formula & symmetry & case & method & remark & result \\
\hline
cleavage of the Ge–O bond by H$_2$O$_2$ (O–O bond retained) in water for the GeCl(OH)$_2$-OGeH$_3$ cluster model of GeO$_2$ & - & with 3 extra explicit water molecules and 1 M etchant, via an associative route & PBE0-D3(BJ)/SMD//B3LYP-D4 & this method missed its lab check & reactant-complex free energy at 25 °C, referenced to the free reactants 12.3 kJ mol⁻¹; relative Gibbs energy of TS1 (Ge-O bond forming and H transfer, 25 °C, separated reactants taken as zero) 41.2 kJ mol⁻¹; G$_{rel}$ of the 1st intermediate (adduct, T = 25 °C, referenced to separated reactants) 36.1 kJ mol⁻¹; relative Gibbs energy of TS2 (hydrogen transfer, 25 °C, separated reactants as zero) 38.2 kJ mol⁻¹; Gibbs free energy of the second intermediate (adduct) relative to the separated reactants at 25 °C 37.2 kJ mol⁻¹; Gibbs free energy of TS3 (Ge-O bond cleavage) relative to the separated reactants at 25 °C 51.8 kJ mol⁻¹ \\
amorphous InGaZnO_x (In/Ga/Zn molar ratio 2/2/1) & - & In atom (bonded to 5 O at 2.04 to 2.28 Å), pristine, quenched model 4 & DFT (r2SCAN) & such values missed their lab check, which had only other elements; a learned potential made the glass & ¹¹⁵In C_Q -218 MHz; asymmetry parameter of the nuclear quadrupole interaction 0.81 \\
α-Al2O3 & R-3c & interstitial Rh, net spin 1 μB at charge +2 and 2 μB at charge +1 & DFT (r2SCAN) & such values missed their lab check & lattice relaxation energy in charge state +2, starting from the relaxed structure of charge state +1 1.46 eV; electron–phonon coupling strength (Huang–Rhys factor) in charge state +2, from the geometry of charge state +1 19; effective phonon energy at charge +2, +2/+1 configuration coordinate 68 meV; lattice relaxation energy in charge state +1, starting from the relaxed structure of charge state +2 1.60 eV; electron–phonon coupling strength (Huang–Rhys factor) in charge state +1, from the geometry of charge state +2 21; effective phonon energy at charge +1, +2/+1 configuration coordinate 68 meV \\
ruthenium–tellurium neutral-atom pair in isolation & - & collision: head-on, energy: CM frame, electronic state: lowest found & scalar-relativistic PBE0 & not checked against measurements & minimum approach distance at an energy of 1000 eV 0.712 Å; minimum approach distance at an energy of 3000 eV 0.513 Å \\
the reaction Rh(Cp)* + O* → Rh(cyclo[CCHCHCHCH])* + OH* on Rh(211) & - & - & rev-vdW-DF2 & this method missed its lab check & E$_a$ relative to separately adsorbed reactants 1.23 eV \\
methylated amorphous SiO2 (a model of SiOCH), with 2.8 Si-CH3 and 1.4 OH per nm² & - & reaction pyrrole → NC4H4* + H* (by N-H scission, opening one of the surface's Si-O bonds), 1.45 nm² cell & rev-vdW-DF2//r²SCAN+rVV10 & r2SCAN+rVV10 missed its lab check on barriers; one patch of a glass that a learned potential made; the slab may have a lower form & activation energy E$_a$ referenced to the adsorbed state 2.03 eV; transition-state energy relative to the separated reactants 1.39 eV \\
Mo-for-Si substitution at the CSL interface of tetragonal MoSi$_2$(110) and WC-type TaN(0001) (N-terminated) & - & substituting on the most compressed Si site, one antisite atom per 0.71 nm², matched at 4:9 surface cells, rotated by 0.1°, TaN strained by 2.8% and 2.5% & DFT (r2SCAN) & not checked against measurements; an idealized interface, with no sites tried inside the TaN & bulk-to-segregation-site energy difference for the solute, substitutional in bulk MoSi$_2$ as reference (negative = exothermic segregation) -3.30 eV \\
shorted parallel-plate capacitor made of (0001)-oriented WZ Al$_{0.75}$Y$_{0.25}$N and (111)-oriented, niobium-terminated NbN electrodes & - & idealized single-domain stack with sharp interfaces, film of 8 cation planes with minority cations ordered in zigzag chains, its in-plane lattice imposed on NbN (NaCl prototype) & PBEsol with a finer k-mesh on r²SCAN+rVV10 geometries & the same calculation in r2SCAN+rVV10 missed its lab check; the electrode is strained by up to 7.4%; an electrode reconstructed; includes any change in the interface's bonding & change in electron Schottky barrier height on polarization reversal (P away from minus toward the electrode) -0.28 eV \\
dissociation of CHOH* into HCO* and H* on Si-terminated hexagonal MoSi$_2$(10$\bar{1}$1) & - & - & rev-vdW-DF2 & not checked against measurements & reaction energy with each species adsorbed separately -0.80 eV \\
hydroxyl-covered β-Ga$_2$O$_3$(010) slab with 5.8 terminal and 5.8 bridging OH per nm² of surface & - & N atom (in C6H18HfN3; bonded to 2 C and Hf, and to Ga of the surface) of the adsorbed product of the step O-H* + Hf(NMe2)4 → O-Hf(NMe2)3* + HNMe2, surface coverage 0.73 nm⁻² & r²SCAN+rVV10 & the product may have lower forms & length of the shortest nitrogen–carbon bond 1.46 Å; longest N–C bond 1.47 Å; bond length d(N-Hf) 2.36 Å; bond length between adsorbate N and surface Ga 2.04 Å; Δz above the uppermost heavy atom of the adsorbate-free surface 0.3 Å \\
amorphous InGaZnO_x (In/Ga/Zn molar ratio 3/1/2) & - & O atom (bonded to 3 In and 1 Zn at 1.99 to 2.31 Å), pristine, quenched model 7 & LAK on r²SCAN geometries & such values missed their lab check; a learned potential made the glass & NQCC C_Q for ¹⁷O 2.53 MHz \\
SiMe3Cl adsorbed on fluorinated monoclinic ZrO2(-111), with 18.0 F per nm² & - & molecular adsorption, coverage 0.75 nm⁻² & RPBE-D3//r²SCAN+rVV10 & not checked against measurements; the surface is metastable, as it has a lower form; a bond of the surface opens & adsorption energy (negative if bound) -0.44 eV \\